{"formula": "gas-phase DEA reaction NbO(NH₂) + e⁻ → Nb(NH₂) + O⁻", "xc": "PBE0-D3(BJ)//ωB97X-D3(BJ)", "remark": "not checked against measurements", "thermochemical onset at 0 K [eV]": 5.67}